Calculated properties

- KCu2ScB2S6 (P-3, no. 147): HSEsol calculated minimum direct band gap 2.64 eV, density 2.73 g/cm3, energy relative to the most stable decomposition products 63 meV/atom
- Na2AgSb2 (C2/m, no. 12): Ziman's formula (on r2SCAN's electron-phonon coupling, with PBEsol's spin-orbit correction) (1/ρ)(dρ/dT) of the phonon-limited resistivity at 300 K in r2SCAN with any SOC correction 0.342 % per K
- HoScNi (Pnma): r²SCAN vF 2.27 10⁵ m/s
- Ba2AuP (Fm-3m, no. 225): r2SCAN+rVV10 rigidity modulus 25 GPa, E 64 GPa
- Ba3CaCe4P8 (R-3m, no. 166): r²SCAN ΔHf -1.45 eV per atom
- PdBe4B (R3m, no. 160), spin-orbit: if heavy: r²SCAN electrical resistivity of a square nanowire 8 nm wide at 300 K (r2SCAN, with any SOC correction) 35.0 μΩ cm
- YPaO4 (P4/mmm, no. 123), temperature: 300: HSE HSE06 BTE lattice thermal conductivity κL in the best-conducting direction at 300 K 11.73 W/(m·K), average isotopically pure lattice thermal conductivity at 300 K (BTE, HSE06) 10.93 W/(m·K), relative contribution of four-phonon processes to the scattering of heat-carrying modes at 300 K, from the Boltzmann transport equation with HSE06 4.0 %, mean free path above which phonons carry half of the heat at 300 K (Boltzmann transport, HSE06) 10.4 nm, BTE-calculated a-axis lattice thermal conductivity κL at T = 300 K at the HSE06 level 11.73 W/(m·K), κL along b at 300 K (BTE, HSE06) 11.73 W/(m·K)
- ilmenite-type lithium metaniobate: HSE06, on the structure from r2SCAN HSE06 electronic dielectric constant 3.95; vs measured: LiNbO3 (R3c): electronic permittivity = 4.5 (single crystal, at 1060 nm, square of refractive index at 1.06 um)
- PtGa (P213): r²SCAN room-temperature resistivity 28.3 μΩ cm
- Mo6IrSi (Pm-3, no. 200): GGA-PBEsol density 11.20 g/cm3, energy relative to the most stable decomposition products 26 meV/atom, electronic density of states at the Fermi level N(EF) 0.45 per eV per atom
- LuBe2(BO3)2(OH) (C2, no. 5): r2SCAN+rVV10 ΔHf -2.83 eV per atom
- Ni7O8 (C2/m): r2SCAN+U ΔHf -1.13 eV per atom
- MgB2Se4 (I-4, no. 82): r2SCAN+rVV10 ΔHf -0.51 eV per atom
- Sc2ZrS5 (C2/m, no. 12): r2SCAN, at 300 K with vibrations phonon-corrected volume V at 300 K from the r2SCAN meta-GGA 22.85 Å^3/atom
- SrTe3 (P-421m): HSE calculated E_gap 1.23 eV
- Zn2AuInTe4 (I-4, no. 82): strained cells' levels (r2SCAN, without spin-orbit coupling) valence-band deformation potential 2.3 eV
- BeZnAs2 (Pca21, no. 29): HSEsol ΔHf -0.14 eV per atom
- Cs2BiSb (P21/c, no. 14): r2SCAN+rVV10 compression modulus 14 GPa
- NaTi3W2Fe2Co3As6 (P3m1, no. 156), temperature: 300: r²SCAN lattice contribution to the c-axis thermal conductivity at 300 K from Boltzmann transport theory at the r2SCAN level 1.00 W/(m·K)
- Cs2NiTe2 (Pnnm, no. 58): r2SCAN+rVV10 density 5.16 g/cm3, energy relative to the most stable decomposition products 79 meV/atom, crystal binding energy relative to isolated atoms 3.10 eV per atom
- Zn3AlSbTe3 (Pmn21): r²SCAN ΔHf -0.49 eV per atom
- Si7N9 (P21/m, no. 11): r²SCAN V/N 11.4 Å^3/atom
- PdAs (P63/mmc, no. 194): r²SCAN magnetic moment per atom 0.00 μ_B/atom
- Ti5BeSb3 (P63/mcm, no. 193), no spin: r2SCAN+rVV10 ΔHf -0.60 eV per atom
- BaZn2As2 (Pnma), (201) surface: r2SCAN+rVV10 γ_surf 0.81 J/m²
- Li5Lu3HfPt12Be51 (Pmm2, no. 25): r²SCAN density 8.13 g/cm3, crystal binding energy relative to isolated atoms 4.50 eV per atom, electronic density of states at the Fermi level N(EF) 0.01 per eV per atom
- Rb2HgZn2GeTe6 (P21, no. 4): r2SCAN+rVV10 density 5.41 g/cm3, energy relative to the most stable decomposition products 105 meV/atom, crystal binding energy relative to isolated atoms 2.57 eV per atom
- Nd2MgSnO6 (P21/c, no. 14): r²SCAN (remark: 4f levels left out) calculated minimum direct band gap 5.00 eV
- Ti4NbN4 (P3m1, no. 156): r²SCAN density 5.91 g/cm3, energy relative to the most stable decomposition products 44 meV/atom, crystal binding energy relative to isolated atoms 6.62 eV per atom, electronic density of states at the Fermi level N(EF) 0.43 per eV per atom
- ScInS2 (R-3m, no. 166): r²SCAN magnetic moment per atom 0.00 μ_B/atom
- Mn3Si (Fm-3m): GGA-PBEsol mean spin polarisation of the phonon-limited current -28 %, maximum spin polarization of the phonon-limited current over all directions 28 %, unsigned mean current spin polarisation with phonon scattering alone 28 %, phonon contribution to the resistivity at T = 300 K along the best-conducting axis 40.12 μΩ cm
- Rb3ReO5 (P21/c), (10-2) surface: r²SCAN γ_surf 0.23 J/m²